First-principles data

With HSE06 hybrid DFT, we obtain for AgNiO(AsO<sub>4</sub>) (P-1, #2) a magnitude of the largest Ni magnetic moment within atomic spheres of 1.20 Bohr magnetons, a magnitude of the largest Ag magnetic moment within atomic spheres of 0.47 Bohr magnetons and a magnitude of the largest O magnetic moment within atomic spheres of 0.15 Bohr magnetons. With r2SCAN meta-GGA, we obtain for Ti<sub>4</sub>SbAs<sub>2</sub>P (P-3m1, #164) (remark: metallic, and in good metals electrons carry most of the heat) a K/μ of 1.67, a longitudinal sound velocity of 5.92 km s⁻¹, a transverse sound velocity of 3.41 km s⁻¹, an average speed of sound of 3.79 km s⁻¹, a T<sub>D</sub> of 431 K and a minimal lattice thermal conductivity (k<sub>min</sub>) of 1.0 W m⁻¹ K⁻¹. Calculations on NiAsO<sub>2</sub> (R-3m, #166) with r2SCAN+U yield a σ<sub>abs</sub>/V for a small spherical nanoparticle in water at λ = 400–700 nm of 33 μm²/μm³ and a σ<sub>abs</sub>/V for a small spherical nanoparticle in water at λ = 700–1350 nm of 10 μm²/μm³. Calculations on the gallium selenide Ga<sub>2</sub>Se<sub>3</sub> (P6<sub>1</sub>22, #178) with HSE06 hybrid DFT yield a calculated minimum direct band gap of 2.13 eV and a calculated E<sub>g</sub> (with SOC) of 2.10 eV. Experiment gives Ga2Se3 (α, sphalerite, F-43m) a smallest direct gap of 2.1 eV. Experiment gives Ga2Se3 (β, Cc) a band gap of 1.98 eV (300 K, indirect, optical absorption). With r2SCAN meta-GGA, we obtain for Ba2Cu7Al12 (P-6) a mean Ba Bader volume of 23.9 Å3, a mean Cu Bader volume of 23.7 Å3 and a mean Al Bader volume of 12.2 Å3. With r2SCAN meta-GGA, we obtain for Ni2PdZn8 (Cmmm) a Ni 3d PDOS at E<sub>F</sub> (states/eV/Ni atom) of 0.64, a Pd 4d PDOS at E<sub>F</sub> (states/eV/Pd atom) of 0.12 and a Zn 3d PDOS at E<sub>F</sub> (states/eV/Zn atom) of 0.008. Calculations on the rubidium barium thorium selenide Rb<sub>2</sub>BaThSe<sub>4</sub> (P2/m, #10) with r2SCAN+rVV10 yield an energy separation between the two highest valence bands of 0.08 eV. Calculations on CH<sub>5</sub>MnO<sub>4</sub>P (Pnma, #62) with r2SCAN+rVV10 yield a mean Mn Bader volume of 10.1 Å3, a mean H Bader volume of 5.2 Å3, a mean C Bader volume of 13.0 Å3, a mean P Bader volume of 3.4 Å3 and a mean O Bader volume of 15.8 Å3. With r2SCAN meta-GGA, we obtain for the chromium cobalt germanide CrCoGe (P6<sub>3</sub>/mmc, #194) a mean Cr Bader volume of 10.4 Å3, a mean Co Bader volume of 12.3 Å3 and a mean Ge Bader volume of 14.7 Å3. With r2SCAN+rVV10, we obtain for the rubidium cerium hafnium sulfide Rb<sub>3</sub>Ce<sub>3</sub>HfS<sub>8</sub> (R-3m, #166) an absolute value of the nuclear quadrupole coupling constant of hafnium of 226 MHz and a frequency of the uppermost Hf NQR line of 48.4 MHz. With r2SCAN meta-GGA, we obtain for SrMnHf2N4 (Cmcm) a D(E<sub>F</sub>) of 0.086 per eV per atom. With r2SCAN meta-GGA, we obtain for PuCuPbS₃ (P2₁/m) a mean atomic volume of 22.8 Å³ per atom. Calculations on the zirconium niobium silicide ZrNb<sub>2</sub>Si (Cmcm, #63) with r2SCAN meta-GGA yield a mean Zr Bader volume of 15.8 Å3, a mean Nb Bader volume of 19.0 Å3 and a mean Si Bader volume of 19.6 Å3. With r2SCAN meta-GGA, we obtain for intermetallic BaAu<sub>2</sub>Al (Pnma, #62) a 11 component of the elastic stiffness tensor in Voigt notation of 83.2 GPa, a 12 component of the elastic stiffness tensor in Voigt notation of 46.3 GPa, a 13 component of the elastic stiffness tensor in Voigt notation of 58.6 GPa, a 22 component of the elastic stiffness tensor in Voigt notation of 92.8 GPa, a 23 component of the elastic stiffness tensor in Voigt notation of 36.9 GPa and a 33 component of the elastic stiffness tensor in Voigt notation of 83.5 GPa. Calculations on the plutonium tantalum oxide PuTa<sub>3</sub>O<sub>10</sub> (Fddd, #70) with r2SCAN+U yield a μ_0M_s of 0.18 T. Calculations on intermetallic ScHfZr<sub>6</sub> (Amm2, #38) with r2SCAN meta-GGA (remark: metallic, and in good metals electrons carry most of the heat) yield a K/μ of 1.93, a longitudinal sound velocity of 4.76 km s⁻¹, a transverse sound velocity of 2.64 km s⁻¹, an average speed of sound of 2.94 km s⁻¹, a T<sub>D</sub> of 306 K and a minimal lattice thermal conductivity (k<sub>min</sub>) of 0.68 W m⁻¹ K⁻¹. With r2SCAN meta-GGA, we obtain for intermetallic Sr<sub>2</sub>Au<sub>2</sub>Al (C2/m, #12) a σ<sub>abs</sub>/V for a small spherical nanoparticle in water at λ = 400–700 nm of 30 μm²/μm³ and a σ<sub>abs</sub>/V for a small spherical nanoparticle in water at λ = 700–1350 nm of 6.0 μm²/μm³. With r2SCAN meta-GGA, we obtain for intermetallic Ti<sub>3</sub>NbMn<sub>8</sub> (P3m1, #156) a 11 component of the elastic stiffness tensor in Voigt notation of 223 GPa, a 12 component of the elastic stiffness tensor in Voigt notation of 15.6 GPa, a 13 component of the elastic stiffness tensor in Voigt notation of 21.0 GPa, a 33 component of the elastic stiffness tensor in Voigt notation of 233 GPa, a 44 component of the elastic stiffness tensor in Voigt notation of 90.5 GPa and a 14 component of the elastic stiffness tensor in Voigt notation of -0.7 GPa. With r2SCAN meta-GGA, we obtain for intermetallic RhPdGa<sub>2</sub> (C2/m, #12) a Ga 4p electron count per atom (filled states) of 2.1 and a barycentre of the filled part of the Ga 4p band referenced to the Fermi energy of -4.62 eV. Calculations on La2Pd4GaGe3 (P-4m2) with r2SCAN meta-GGA yield a mean Bader effective charge Q<sub>B</sub> of La of 1.61 e, a mean Bader effective charge Q<sub>B</sub> of Pd of -0.78 e, a mean Bader effective charge Q<sub>B</sub> of Ga of 0.21 e and a mean Bader effective charge Q<sub>B</sub> of Ge of -0.10 e. Calculations on the calcium palladium silicide Ca<sub>2</sub>Pd<sub>2</sub>Si (Fdd2, #43) with r2SCAN meta-GGA yield a D(E<sub>F</sub>) of 0.25 per eV per atom. Calculations on intermetallic SrCa<sub>4</sub>Pd (Immm, #71) with r2SCAN meta-GGA yield a Drude plasma energy ħΩ_p of 2.60 eV, a Fermi velocity v<sub>F</sub> (rms) of 3.63 ×10⁵ m/s, a ρλ of 28.5 ×10⁻¹⁶ Ω m², an ω<sub>p</sub>,min of 2.42 eV, a largest principal plasma frequency of 2.73 eV and a resistivity × MFP along the best axis of 24.6 ×10⁻¹⁶ Ω m². With r2SCAN+SOC, we obtain for intermetallic Hf<sub>3</sub>Zr<sub>3</sub>FeAl<sub>2</sub> (P-62m, #189) an anisotropy constant K of -0.45 MJ/m³ and a MCA energy of -0.50 meV per magnetic atom. Calculations on Pd5P2 (C2/c) with r2SCAN meta-GGA yield a bulk modulus K of 154 GPa. Calculations on the thorium rhenium boride ThReB<sub>4</sub> (Cmmm, #65) with r2SCAN meta-GGA yield a B–B nearest-neighbor distance of 1.70 Å, a NN Re–B separation of 2.34 Å and a NN Th–B separation of 2.76 Å. With r2SCAN meta-GGA, we obtain for Sc6GeTe5 (C2/m) a 11 component of the elastic stiffness tensor in Voigt notation of 112 GPa, a 12 component of the elastic stiffness tensor in Voigt notation of 37.5 GPa, a 13 component of the elastic stiffness tensor in Voigt notation of 45.7 GPa, a 22 component of the elastic stiffness tensor in Voigt notation of 111 GPa, a 23 component of the elastic stiffness tensor in Voigt notation of 46.3 GPa and a 33 component of the elastic stiffness tensor in Voigt notation of 103 GPa. Calculations on the rubidium aluminum hydride Rb<sub>2</sub>AlH<sub>5</sub> (P4/mmm, #123) with r2SCAN meta-GGA yield a mean Rb Bader volume of 27.2 Å3, a mean Al Bader volume of 4.8 Å3 and a mean H Bader volume of 13.4 Å3. Calculations on YZr2Ga (Cmcm) with r2SCAN meta-GGA yield a bulk modulus K of 74 GPa. Calculations on the potassium indium phosphide K<sub>6</sub>InP<sub>3</sub> (P1, #1) with r2SCAN+rVV10 yield a formation enthalpy of -0.49 eV per atom. With r2SCAN meta-GGA, we obtain for Y4GaS2 (Cmcm) a mean Bader effective charge Q<sub>B</sub> of Y of 1.49 e, a mean Bader effective charge Q<sub>B</sub> of Ga of -2.25 e and a mean Bader effective charge Q<sub>B</sub> of S of -1.78 e. With r2SCAN+rVV10, we obtain for the calcium aluminum selenide CaAl<sub>4</sub>Se<sub>7</sub> (Pmn2<sub>1</sub>, #31) a rigidity modulus of 15.4 GPa, an elastic modulus (E) of 37.7 GPa, a Poisson's ratio ν of 0.23, a volumetric mass density of 3.62 g/cc, a bulk modulus −V(∂P/∂V) of 22.9 GPa and an A^U of 0.53. With r2SCAN meta-GGA, we obtain for ordered Hf<sub>0.5</sub>Ti<sub>1.5</sub>Ni (Cmcm, #63) a D(E<sub>F</sub>) of 0.88 per eV per atom.